Computed values

ZrIrPdCu intermetallic [Pmmm], 193Ir Mössbauer spectrum / r²SCAN / isomer shift at Ir nuclei with respect to a metallic Ir absorber 0.65 mm/s
Zr2Pt2GaSb [I-42d] / r²SCAN / per-atom electron population of the occupied Ga(4p) states 2.5 / band center ε_4p − E_VBM of occupied Ga states -2.09 eV / per-atom electron population of the occupied Sb(5s) states 1.5 / band center ε_5s − E_VBM of occupied Sb states -10.04 eV / per-atom electron population of the occupied Sb(5p) states 3.6 / band center ε_5p − E_VBM of occupied Sb states -3.50 eV
Sm₂O₂Se [P3̄m1] / r²SCAN / avg. Bader vol. (Sm) 16.4 Å^3 / avg. Bader vol. (O) 14.8 Å^3 / avg. Bader vol. (Se) 30.8 Å^3
RhPd₄Pt₅ intermetallic [P4/mmm] / r²SCAN / ⟨q_Bader⟩(Rh) 0.26 e / ⟨q_Bader⟩(Pd) 0.13 e / ⟨q_Bader⟩(Pt) -0.15 e